Computed values

According to HSE06 on r2SCAN geometries, an In atom (neighbours O at 1.99, 2.03, 2.07 and 2.11 Å; nearest metal Zn at 3.27 Å; 4.49 Å from the defect) at an O vacancy (charge +1; the missing O was bonded to 2 In, 1 Ga and 1 Zn; nearest metals Ga at 1.8 Å, Zn at 2.3 Å, In at 2.4 Å, In at 3.1 Å and Ga at 3.7 Å) in reduced-density amorphous InGaZnO4 (ρ = 5.24 g cm⁻³) (remark: not checked against measurements; a learned potential made the glass; this method's Ga and In couplings were 30 to 70% too small in two measured radicals; the isotropic part lacks core polarization; this form is never the stable one in HSE06) has an isotropic part of the ¹¹⁵In hyperfine tensor of 97.0 MHz, a ¹¹⁵In HFCC (smallest-magnitude principal component) of 95.0 MHz, a principal hyperfine parameter A_ii of ¹¹⁵In (second largest in magnitude) of 96.0 MHz and a ¹¹⁵In A-tensor principal value (largest by absolute value) of 100 MHz.